First-principles data

SG4 run on Zr6C3N2 (C2/m), (110) surface, 4.7 Å film finished: work function φ = 2.8 eV
r2SCAN meta-GGA run on RuCo2Al3 (110) (P4/mmm), 4.1 Å thick film (remark: doubtful: the cells may be in different spin or electronic states, so their differences needn't come from the stated change) finished: work function φ = 4.7 eV
HSE06 hybrid DFT run on HfN (P63/mmc), (11-20) surface, 4.7 Å film finished: work function φ = 3.5 eV [experiment: HfN (Fm-3m): work function 3.7 eV]
vdW-DF3-opt1 run on Ca2Au3Zn6 (10-10) (P-62m), 19.8 Å thick film finished: work function φ = 3.9 eV
r2SCAN meta-GGA run on PtAl4Si (10-10) (R-3m), 4.9 Å thick film finished: work function φ = 4.2 eV
r2SCAN meta-GGA run on LaYGa2 (P4/mmm), (110) surface, 5.1 Å film finished: work function φ = 3.0 eV
v2-sregTM run on Ta3Al (001) (Cmcm), 7.0 Å thick film finished: work function φ = 4.8 eV
optB88-vdW run on BaAuIn2Ge (100) (I4mm), 9.3 Å thick film finished: work function φ = 3.8 eV
DFT (PBEsol) run on Mg2Sn5 (101) (P4/mbm), 7.7 Å thick film finished: work function φ = 3.9 eV
optB88-vdW run on LiZrRhSn (110) (F-43m), 9.0 Å thick film finished: work function φ = 3.3 eV
r2SCAN meta-GGA run on BaIr2In5 (100) (Immm), 6.5 Å thick film finished: work function φ = 3.8 eV
r2SCAN meta-GGA run on Rh3In4 (R-3m), (0001) surface, 14.5 Å film (remark: doubtful) finished: work function φ = 4.4 eV
DFT (PBEsol) run on Ba6CaMg, (100) film, about 10 Å thick ({110} on the underlying tetragonal axes), with Y for the outermost Ca finished: work function φ = 2.5 eV
DFT (PBEsol) run on HfZr3NbN5 (010) (Imm2), 9.0 Å thick film finished: work function φ = 2.4 eV
HSE06 hybrid DFT run on B19 WIr (110) (Pmma), 8.2 Å thick film finished: work function φ = 4.5 eV
HSE06 hybrid DFT run on Ir3Si, (101) film, t ≈ 11 Å, outermost Ir atoms replaced with Pt finished: work function φ = 5.2 eV